Computed values

Q: What does RPBE give for Nb5B6 [Cmmm] (with the a axis shorter than b) (remark: not checked against measurements)?
A: The ballistic conductance per area (across the (001) plane) is 0.562 ×10¹⁵ S/m², the ballistic conductance per area (across the (100) plane) is 0.623 ×10¹⁵ S/m², the ballistic conductance per area (across the (010) plane) is 0.579 ×10¹⁵ S/m², the ballistic conductance per area (across the (110) plane) is 0.624 ×10¹⁵ S/m², the ballistic conductance per area (across the (101) plane) is 0.579 ×10¹⁵ S/m² and the ballistic conductance per area (across the (011) plane) is 0.563 ×10¹⁵ S/m².

Task: estimate the r2SCAN+SOC result for TiRuP [#189] (remark: not checked against measurements; the lattice has imaginary phonons at 295 K in one or more functionals).
Answer: ballistic conductance per area (across the (0001) plane) 0.726 ×10¹⁵ S/m², ballistic conductance per area (across the (10-10) plane) 0.314 ×10¹⁵ S/m², ballistic conductance per area (across the (11-20) plane) 0.311 ×10¹⁵ S/m², ballistic conductance per area (across the (10-11) plane) 0.637 ×10¹⁵ S/m² and ballistic conductance per area (mean over all planes) 0.488 ×10¹⁵ S/m²

Q: What does TASK give for Lu2Ni2In [#65] (with b the longer of the a and b axes) (remark: not checked against measurements)?
A: The ballistic conductance per area (across the (111) plane) is 0.684 ×10¹⁵ S/m² and the ballistic conductance per area (mean over all planes) is 0.569 ×10¹⁵ S/m².

Q: What does HSE06 give for Ta3B4 [#71] (remark: not checked against measurements)?
A: The ballistic conductance per area (across the (111) plane) is 0.713 ×10¹⁵ S/m² and the ballistic conductance per area (mean over all planes) is 0.696 ×10¹⁵ S/m².